| Compound | Method | Formation energy with the atom's chemical potential taken in crystalline Si [eV] | Reaction energy of the hop [eV] | Activation energy for migration [eV] |
|---|---|---|---|---|
| Si hopping along O-Si⁴⁺-O at a Si(111)/SiO2 interface, model A (around 16: Si-O-Si 139° and 152°) | HSE06 (CP2K, on relaxed structures) | 4.22 | 0.513 | 2.22 |